| formula | symmetry | system | theory | remark | result |
|---|---|---|---|---|---|
| hydroxylated (0001) surface of α-Al2O3 with a bridging OH density of 15.3 nm⁻² | - | C atom (in C4H10AlO2; bonded to 3 H and C; one of 2 alike) of the adsorbed product of the step O-AlMe(OiPr)* + H2O2 → O-Al(OMe)(OiPr)* + H2O (earlier: AlMe2(OiPr) monomer binds at O-H and loses Me as CH4), surface coverage 0.73 nm⁻² | r²SCAN+rVV10 | the product may have lower forms | C-H bond length (min) 1.09 Å; max. C-H bond distance 1.10 Å; C–C bond length 1.52 Å; height above the topmost non-hydrogen atom of the adsorbate-free surface 4.1 Å |
| ZnO (space group P6_3mc) doped with 5.9×10²⁰ cm⁻³ of Ti replacing 1.39% of the Zn atoms | - | neutral dopants in a periodic supercell, undoped r2SCAN lattice parameters, without SOC | r²SCAN | not checked against measurements | mean energy of the lowest Ti d manifold in the conduction band above the VB edge 2.82 eV; Ed,min − EV for the lowest Ti d level in the conduction band 2.81 eV; top of the lowest Ti d level in the conduction band above the valence band edge 2.86 eV; occupancy of the lowest Ti d level in the conduction band 0.0 %; share on Ti of the lowest Ti d level in the conduction band 80 % |
| interstitial N at the coincidence interface of Si-terminated CoSi2(111) with Ru(0001) | - | one solute atom per 0.86 nm², matched at 7:13 surface cells, rotated by 5.2°, Ru strained by 2% and 2% | r²SCAN | not checked against measurements; an idealized interface, with no sites tried inside the Ru; the conductor would break within itself first | free-surface segregation energy from its most stable form, which pushes one Co off its site into an interstice, in bulk CoSi2 (negative if bound) (solute on the CoSi2 fracture surface) -1.33 eV |
| cleavage of the Si–H bond in the Si(OSiH3)2(SiH3)–H cluster model of native silicon oxide by HF2⁻ in aqueous solution | - | microsolvated by 3 extra waters, 1 mol/L etchant, associative route | ωB97M-V/C-PCM//B3LYP-D4 | this method missed its lab check | relative Gibbs energy of TS1 (Si-F bond forming and H transfer, 25 °C, separated reactants taken as zero) 51.6 kJ mol⁻¹; ΔGIM relative to the sum of the isolated reactants (adduct intermediate, T = 25 °C) 29.6 kJ mol⁻¹; ΔG(TS2, Si–H cleavage + H transfer) vs. separated reactants at 25 °C 62.9 kJ mol⁻¹ |
| pristine MgO (100) facet | - | Cl atom (bonded to Ta) of intact adsorbed TaCl5, surface coverage 0.71 nm⁻² | r²SCAN ΔSCF on r²SCAN+rVV10 geometries | not checked against measurements; a bond of the surface opens | Cl 2p3/2 core-level shift vs. the mean of the 5 Cl atoms bonded to Ta in gas-phase TaCl5 -3.06 eV; initial-state effect on the chlorine 2p3/2 binding-energy shift with respect to Cl bound to Ta in gas-phase TaCl5, an average over 5 such atoms -2.12 eV; final-state (screening) contribution to the Cl 2p3/2 binding-energy shift relative to Cl bonded to Ta in gaseous TaCl5, averaged over 5 such atoms -0.94 eV |
| rutile stannic oxide | P42/mnm | calcium substituting for tin, charge 0, spin 1, about C2v symmetry, nucleus: Ca with 6 O at 2.17 to 2.38 Å, part of the defect, 2.38 Å from the atom with the most spin | DD-PBE0 on HSE06 geometries | the isotropic part lacks core polarization | ⁴³Ca Fermi contact coupling 2.31 MHz; anisotropic ⁴³Ca hyperfine constant b (A∥ = a + 2b) 0.08 MHz |
| diffusion of the pair of substitutional As and a vacancy on Si sites along the Σ11 (113)[1-10] symmetric tilt grain boundary in fluorite NiSi2 | - | - | r²SCAN | not checked against measurements | point-defect segregation energy from bulk NiSi2 (negative if exothermic) -0.80 eV |
| (0001) face of beta-Si3N4 bearing 6.0 NH2 and 6.0 NH species per square nanometre | - | O atom (in a molecule with no bond to the surface; bonded to C; accepting an H bond from N) of intact adsorbed EtCOOH, surface coverage 0.67 nm⁻² | r²SCAN ΔSCF on r²SCAN+rVV10 geometries | not checked against measurements | O 1s chemical shift referenced to O bonded to C in gas-phase EtCOOH -2.38 eV; initial-state part of the O 1s shift (relative to O bonded to C in gaseous EtCOOH) -1.14 eV; final-state (screening) part of the O 1s shift (relative to O bonded to C in gaseous EtCOOH) -1.24 eV |